DFT results

Calculations on ZnCdGe2As4 [I-4, tetragonal] (uniaxially strained by -0.8% along [001]) with DFT (r2SCAN) yield an E(ε) − E(0) of 0.305 meV per atom and a uniaxial stress σ (positive in tension) of -0.488 GPa. Calculations on Cd4ZnSTeSe3 [C2] (+0.8% uniaxial strain along [010]) with Stillinger-Weber (force field) yield an E(ε) − E(0) of 0.342 meV per atom and a uniaxial stress σ (positive in tension) of 0.512 GPa. Calculations on CsNa2SbSe4 [I-42m] (+1.6% uniaxial strain along [100]) with MACE-MPA-0 (machine-learned potential) yield an E(ε) − E(0) of 0.667 meV per atom and a uniaxial stress σ (positive in tension) of 0.376 GPa. Calculations on Hg4BeSe5 [I-4, tetragonal] (+0.8% (100) biaxial strain) with SOGGA yield an E(ε) − E(0) of 0.551 meV per atom and a ⟨σ_∥⟩ (tension positive) of 0.459 GPa. Calculations on GaNiMg2O6 [R3, rhombohedral] (+1% biaxial strain parallel to (0001), zero out-of-plane strain) with MACE-MPA-0 (machine-learned potential) yield an E(ε) − E(0) of 2.084 meV per atom and a ⟨σ_∥⟩ (tension positive) of 3.286 GPa. Calculations on CB4Cl6O [R3m, rhombohedral] ([11-20], [0001] shear strain component = +3%) with r2SCAN+D3(BJ) yield an E(ε) − E(0) of 0.232 meV per atom and a shear stress of 0.115 GPa. Calculations on Ta2PbBaO6 [P4/mmm, tetragonal] (-2% (001) biaxial strain) with MACE-MPA-0 (machine-learned potential) yield an E(ε) − E(0) of 12.16 meV per atom and a ⟨σ_∥⟩ (tension positive) of -7.347 GPa. With DFT (PBEsol), we obtain for In2Si2O7 [C2/m] (-1.5% biaxial strain in the (010) plane) an E(ε) − E(0) of 4.396 meV per atom and a ⟨σ_∥⟩ (tension positive) of -3.628 GPa. With PET-OMAD-S (machine-learned potential), we obtain for InSiO3 [P-31m] (-3% uniaxial strain along [1-100], other dimensions held) an E(ε) − E(0) of 8.810 meV per atom and a uniaxial stress σ (positive in tension) of -7.095 GPa. With rev-vdW-DF2, we obtain for SnGe3Se2Te2 [R3m, rhombohedral] (uniaxially strained by -0.75% along [1-100]) an E(ε) − E(0) of 0.313 meV per atom and a uniaxial stress σ (positive in tension) of -0.478 GPa. With rev-vdW-DF2, we obtain for TaWS2Te2 [P3m1] (-3.6% biaxial strain in the (0001) plane) an E(ε) − E(0) of 26.57 meV per atom and a ⟨σ_∥⟩ (tension positive) of -5.512 GPa. With r2SCAN+D3(BJ), we obtain for ZrSe2O6 [P-3m1, trigonal] (+3% biaxial strain parallel to (0001), zero out-of-plane strain) (remark: doubtful) an E(ε) − E(0) of 16.91 meV per atom. With PET-MAD-S 1.6 (machine-learned potential), we obtain for Nb3TiCN3 [R3m, rhombohedral] (-1.5% (10-10) biaxial strain) an E(ε) − E(0) of 5.715 meV per atom and a ⟨σ_∥⟩ (tension positive) of -5.887 GPa. With MS0, we obtain for Cd3SnSTe3 [P3m1, trigonal] (+0.8% (11-20) biaxial strain) an E(ε) − E(0) of 0.350 meV per atom and a ⟨σ_∥⟩ (tension positive) of 0.317 GPa. With DFT-LDA, we obtain for Pb2SnS3 [Pmmn] (+0.5% biaxial strain in the (001) plane) an E(ε) − E(0) of 0.689 meV per atom and a ⟨σ_∥⟩ (tension positive) of 0.856 GPa. With PET-OMat-S (machine-learned potential), we obtain for Ta2BaS6 [C2/m, monoclinic] (+2% biaxial strain parallel to (100), zero out-of-plane strain) an E(ε) − E(0) of 6.347 meV per atom and a ⟨σ_∥⟩ (tension positive) of 1.758 GPa. Calculations on rhombohedral potassium niobate (-2% (10-10) biaxial strain) with DFT (PBEsol) yield an E(ε) − E(0) of 7.951 meV per atom and a ⟨σ_∥⟩ (tension positive) of -5.492 GPa. With SevenNet-l3i5+D3(BJ) (machine-learned potential), we obtain for Te2O2SeS [Pm, monoclinic] (+1% (001) biaxial strain) (remark: doubtful: it relaxed to a cell whose proportions differ from the given one's by over 8%) an E(ε) − E(0) of 0.661 meV per atom and a ⟨σ_∥⟩ (tension positive) of 0.587 GPa. Calculations on Ge5Si3C6 [Cm, monoclinic] (+2% (001) biaxial strain) with DFT (PBEsol) (remark: doubtful: two programs disagree under PBEsol) yield an E(ε) − E(0) of 8.173 meV per atom. Calculations on Heusler InNi2U (+3.6% biaxial strain parallel to (001), zero out-of-plane strain) with SevenNet-l3i5 (machine-learned potential) yield an E(ε) − E(0) of 34.52 meV per atom and a ⟨σ_∥⟩ (tension positive) of 8.297 GPa. With CHGNet 0.3.0 (machine-learned potential), we obtain for Zn2Ge2PAs3 [P1] (+1% uniaxial strain along [100]) an E(ε) − E(0) of 0.196 meV per atom and a uniaxial stress σ (positive in tension) of 0.282 GPa. Calculations on MnTeS2 [R-3m] (-2% biaxial strain in the (0001) plane) with DFT (PBEsol) yield an E(ε) − E(0) of 8.036 meV per atom and a ⟨σ_∥⟩ (tension positive) of -3.415 GPa. Calculations on AlNi4Y2Si3 [P-4m2, tetragonal] (-1.6% (001) biaxial strain) with DFT (r2SCAN) yield an E(ε) − E(0) of 4.852 meV per atom and a ⟨σ_∥⟩ (tension positive) of -3.132 GPa. With DFT (PBEsol), we obtain for Ca2SnO4 (calcium orthostannate) [Pbam, orthorhombic] (+1% (100) biaxial strain) an E(ε) − E(0) of 1.923 meV per atom and a ⟨σ_∥⟩ (tension positive) of 2.538 GPa.